{"compound": "Al3InAs4", "space_group": "P-43m", "method": "r2SCAN meta-GGA", "remark": "doubtful: it includes the strain energy of another functional's geometry", "energy of mixing from InAs and AlAs in the F-43m structure [meV/atom]": 10.53}